Calculated properties

[transition-state theory on RPBE//r2SCAN+rVV10] α-cristobalite SiO2(101) with 4.9 single silanols per nm², reaction O-TaCl2(OH)2* + H2O → O-TaCl(OH)3* + HCl (co-reactant's ligand exchange; following O-H* + TaCl5 → O-TaCl4* + HCl and then O-TaCl4* + H2O → O-TaCl3(OH)* + HCl and then O-TaCl3(OH)* + H2O → O-TaCl2(OH)2* + HCl; the grafted Ta is bonded to one O and one OH of the surface), 1.63 nm² cell (remark: r2SCAN+rVV10 missed its lab check on barriers; the products lie above the transition state; the saddle may be that of another motion): log10 of the rate of crossing the barrier in s⁻¹ (from the gas at 1 Torr, per free site, 100 °C) = 0.9, log10 of the rate of crossing the barrier in s⁻¹ (from the gas at 1 Torr, per free site, 200 °C) = 1.1, log10 of the rate of crossing the barrier in s⁻¹ (from the gas at 1 Torr, per free site, 300 °C) = 1.3, log10 of the rate of crossing the barrier in s⁻¹ (from the gas at 1 Torr, per free site, 400 °C) = 1.5, log10 of the rate constant of crossing the barrier in s⁻¹ (from the adsorbed state, 100 °C) = 8.4, log10 of the rate constant of crossing the barrier in s⁻¹ (from the adsorbed state, 200 °C) = 9.4
[transition-state theory on HSE06-D3(BJ)//r2SCAN+rVV10] Ge(100)-(2×1) with one SH and one H on each dimer, all SH on the same side of the dimer row, etch step (*Ge)2(*GeH)Ge(SH) + HCl(g) → (*Ge)(*GeH)GeCl(SH) + *GeH (HCl breaking the Ge-Ge back bond), one Ge atom whose starting neighbours are S at 2.26, Ge at 2.45, Ge at 2.46 and Ge at 2.50 Å, A = 1.28 nm² (remark: r2SCAN+rVV10 missed its lab check on barriers; a lower path may exist): log10 of the rate of crossing the barrier in s⁻¹ (from the gas at 1 Torr, per free site, 25 °C) = -15.0, log10 of the rate of crossing the barrier in s⁻¹ (from the gas at 1 Torr, per free site, 250 °C) = -7.4, log10 of the rate of crossing the barrier in s⁻¹ (from the gas at 1 Torr, per free site, 600 °C) = -3.2, log10 of the rate constant of crossing the barrier in s⁻¹ (from the adsorbed state, 25 °C) = -10.0, log10 of the rate constant of crossing the barrier in s⁻¹ (from the adsorbed state, 250 °C) = -0.2, log10 of the rate constant of crossing the barrier in s⁻¹ (from the adsorbed state, 600 °C) = 5.1